First-principles data

Calculations on Cu diffusion along the fcc Rh Σ3[1-10](112) STGB with GGA-PBEsol (remark: the same calculation in r2SCAN missed its lab check) yield an energy of substitutional Cu above the most favourable Cu configuration there of 0.00 eV, a relative stability of the Cu_Rh–V_Rh pair (energy above the most stable Cu state there) of 1.71 eV and an E(Cu interstitial or interstitialcy) − E(most stable Cu state there) of 1.88 eV.